First-principles data

BaIn2Ir4Sn4 [I-42m], Ga substituting for Sn, 1 in 12; r2SCAN+rVV10+SOC (remark: doubtful: it includes the strain energy of another functional's geometry); substitutional energy: 0.34 eV
Cl6KNa2Sb [R3, #146], neutral interstitial K (K_i), supercell of 30 atoms; DSH (remark: doubtful); calculated width of the largest electronic gap close to E_F: 3.291 eV